tetragonal ScTi$_{5}$Fe$_{4}$Cu$_{2}$ (space group I4/mmm) by MACE-MPA-0 (machine-learned potential) => bulk modulus 139 GPa
LiVPtCd (space group F-43m) by PET-OMat-S+D3(BJ) (machine-learned potential) => bulk modulus 159 GPa
orthorhombic MnCoNi$_{6}$ (space group Pmm2) by MEAM (force field) => bulk modulus 187 GPa
monoclinic Rb$_{2}$BaZn$_{2}$S$_{4}$ (space group C2/m) by r²SCAN => bulk modulus 23 GPa
VNiSi (space group Pnma) by PBEsol => bulk modulus 215 GPa
Fe4ZnGaN2 (space group P-6m2) by r²SCAN => bulk modulus 138 GPa
CaYLi2Sn2 (space group P-3m1) by PET-MAD-S 1.6 (machine-learned potential) => bulk modulus 41 GPa
hexagonal HfTaAl (space group P6$_{3}$/mmc) by PBEsol => bulk modulus 153 GPa
CuAu-type NbIr by PBEsol => bulk modulus 285 GPa [experiment: bulk modulus = 301 GPa (CuAu type)]
hexagonal TiSe$_{2}$ (space group P6$_{3}$mc) by r²SCAN+D3(BJ) => bulk modulus 37 GPa
orthorhombic CaRhIn (space group Pnma) by r²SCAN => bulk modulus 77 GPa
tetragonal MgTaCo$_{6}$ (space group P4/mmm) by EAM (force field) => bulk modulus 173 GPa
orthorhombic CoPd$_{2}$ (space group Pnma) by EAM (force field) => bulk modulus 202 GPa
PdNiCuSb (space group Pmmm) by HSE06 => bulk modulus 146 GPa
TiMoS2Te2 (space group P-6m2) by rev-vdW-DF2 => bulk modulus 46 GPa
ScInS2 (space group R-3m) by PET-MAD-S 1.6 (machine-learned potential) => bulk modulus 50 GPa